An O atom (bonded to H and C; donating an H bond to O) of intact adsorbed EtCOOH on bare anatase TiO2(101) (coverage 0.86 per nm²) was studied in r²SCAN on r²SCAN+rVV10 geometries, where its Bader charge on O in the ground state equals -1.25 e, its Bader charge on O in the core-hole state, including the charge of the hole equals -0.74 e and its Bader electron gain ΔN of the adsorbate in response to core ionization (overestimates the transferred charge) equals 0.18.

Within r2SCAN, an In atom (bonded to 6 O; 3.77 Å from the defect) at interstitial H (charge +1; as a hydroxyl; nearest metals Ga at 2.4 Å, Ga at 2.7 Å, Ga at 2.7 Å, Ga at 3.4 Å and In at 3.5 Å) in amorphous In-Ga-Zn-O (In:Ga:Zn = 2:3:1) (remark: such values missed their lab check, which had only other elements; a learned potential made the glass) is found to have a C_Q (e²qQ/h) of ¹¹⁵In of -301 MHz and an EFG asymmetry parameter η of 0.45.

Within RPBE + transition-state theory with a kT/h prefactor, a Ga dangling bond back-bonded to three N atoms near the interface of SiO2 on the polar faces of Al0.25Ga0.75N (0.6 Å into the Al0.25Ga0.75N from interface 1, the metal face, (0001), of Al0.25Ga0.75N against SiO2, total charge 0, reaction: among the atoms of Ga-Cl + H2O, a step that breaks Al-Cl and forms Al-O) (remark: one path at one site in one model; a more direct path may be much lower; may include a change elsewhere in the stack; the reactants have a lower arrangement; not checked against measurements) is found to have a log10 k_fwd [s⁻¹] at 125 °C of 7.2 and a log10 k_fwd [s⁻¹] at 400 °C of 9.8.

An O atom (bonded to 1 In and 3 Ga; to 1 In and 2 Ga without the defect; 3.77 Å from the defect) at interstitial H (charge -1; as a hydroxyl; nearest metals Ga at 2.3 Å, In at 2.5 Å, In at 2.5 Å, In at 2.8 Å and Ga at 3.1 Å) in amorphous indium-gallium oxide (1:2 In:Ga) was studied in r2SCAN (remark: not checked against measurements; a learned potential made the glass; metals trap two of the electrons, and in HSE06 such forms are almost never as stable as charge +1; includes a lasting rearrangement of the glass; without the cell's charged background, about 0.2 eV higher per unit of positive charge; with the core hole its sign may differ), where its initial-state O 1s core-level shift (CLS) from the mean O binding energy in the defect-free film equals 0.38 eV and its initial-state O 1s core-level binding energy shift relative to the same atom in the defect-free structure equals 0.55 eV.

An ordered monolayer of the thiol C6H6S (R-SH → RS* + ½ H2, R = phenyl) on bare ZrN(100) (3.18 molecules per nm², 1 per cell) was studied in rev-vdW-DF2 (remark: this kind of calculation missed its lab check; such changes were mostly too negative), where its change in work function after coating (Δφ) equals 0.83 eV.

Within r2SCAN, vacancy-mediated migration of Sb in AlSc (Pm-3m) (substituting for Sc, as a complex with a vacant Sc site) is found to have a q_Bader(Sb) at the transition state of -1.73 e, a local magnetic moment on Sb in the transition state of 0 Bohr magnetons, a V_rel (saddle point) of 1.1 Å^3, a shortest Sb–Sc separation in the transition-state geometry of 2.75 Å and a shortest Sb–Al separation in the transition-state geometry of 3.06 Å.

gaseous Ti(NH2)(NMe2)2 (name: amidobis(dimethylamido)titanium) was studied in G0W0@ωB97X-D3(BJ)//ωB97X-D3(BJ) (remark: not checked against measurements), where its binding energy of occupied level 1, counted from the highest, with levels of like energy grouped equals 6.3 eV, its binding energy of occupied level 2, counted from the highest, with levels of like energy grouped equals 8.2 eV, its binding energy of occupied level 3, counted from the highest, with levels of like energy grouped equals 8.4 eV, its binding energy of occupied level 4, counted from the highest, with levels of like energy grouped equals 9.2 eV, its binding energy of occupied level 5, counted from the highest, with levels of like energy grouped equals 11.0 eV and its binding energy of occupied level 6, counted from the highest, with levels of like energy grouped equals 11.1 eV.

The etch step (*O)2SiF(OH) + HF(g) + NH3(g) → (*O)SiF2(OH) + *OH + NH3(g) (HF breaking the Si-O back bond, with NH3 as the proton's relay) on SiO2(0001) (α-quartz) with a surface hydroxyl density of 9.7 nm⁻² in the form of geminal silanols (1.44 nm² surface cell) was studied in transition-state theory on rev-vdW-DF2//r²SCAN+rVV10 (remark: r2SCAN+rVV10 missed its lab check on barriers), where its log10 of the rate constant (s⁻¹) from the adsorbed state at 25 °C equals -8.9, its log10 of the rate constant (s⁻¹) from the adsorbed state at 250 °C equals 0.3 and its log10 of the rate constant (s⁻¹) from the adsorbed state at 600 °C equals 5.3.

Within HSE06 on r²SCAN geometries, an In atom (bonded to 5 O; 3.72 Å from the defect) at an O vacancy (charge +2; the missing O was bonded to 3 In; nearest metals In at 2.5 Å, In at 2.6 Å, In at 2.6 Å, In at 3.4 Å and In at 3.4 Å) in amorphous indium-zinc oxide (5:1 In:Zn) (remark: such values missed their lab check, which had only other elements; a learned potential made the glass) is found to have a C_Q (e²qQ/h) of ¹¹⁵In of -267 MHz.

Al on Zr's site next to Ta on Hf's site in HfZrO4 (Pc) (polar orthorhombic phase, Hf and Zr in alternate (001) planes, charge -2) was studied in r2SCAN (remark: such values missed their lab check), where its initial-state ΔEB(O 1s) w.r.t. perfect crystal (one atom at r = 3.0 Å from defect center, 2nd highest value of 3 site types at this r) equals -0.45 eV, its initial-state O 1s BE shift vs. pristine bulk (one atom at 3.0 Å from the defect center, highest-valued of 3 distinct environments there) equals -0.03 eV, its initial-state ΔEB(O 1s), defective minus perfect crystal, for a single atom 3.2 Å from the defect centre (lower signed value of 2 site types there) equals -0.55 eV, its O 1s BE shift vs. defect-free bulk in the initial-state approximation (single atom 3.2 Å from the defect centre, higher-valued of 2 environments at this distance) equals -0.08 eV, its initial-state O 1s core-level shift ΔEB with respect to the perfect crystal for the atom at 3.8 Å from the defect centre equals -0.34 eV and its initial-state O 1s core-level shift ΔEB with respect to the perfect crystal for the atom at 3.9 Å from the defect centre equals -0.03 eV.

A Zn atom (neighbours O at 1.98, 1.98 and 1.99 Å; H at 1.67 Å; nearest metal Zn at 3.15 Å; 1.67 Å from the defect) at an O vacancy with one H 2.4 Å away (charge -1; as H on metal; the missing O was bonded to 1 In, 1 Ga and 2 Zn; the metals nearest to the vacant site are In at 1.7 Å, In at 1.9 Å, Ga at 2.5 Å, In at 2.5 Å and In at 3.4 Å) in amorphous In-Ga-Zn-O (In:Ga:Zn = 3:2:1) was studied in LAK on r²SCAN geometries (remark: such values missed their lab check; a learned potential made the glass; it may ionize in a larger cell; metals trap two of the electrons, and in HSE06 such forms are almost never as stable as charge +1), where its nuclear quadrupole coupling constant C_Q of ⁶⁷Zn equals -13.1 MHz and its EFG asymmetry parameter η equals 0.27.

Within r²SCAN+rVV10, the band of the skeletal bend at B bonded to two F and two Rh (mixed with the symmetric B-F stretch of F bonded to B; the higher in wavenumber of 2 such; one mode per cell) at the reacting site before the step F* + BF2* → BF3 (earlier: BF3 dissociates at its bond to F) on bare (111)-oriented Rh (cell area 1.0 nm²) (remark: not checked against measurements) is found to have an out-of-plane IR intensity per cell of 15 km/mol.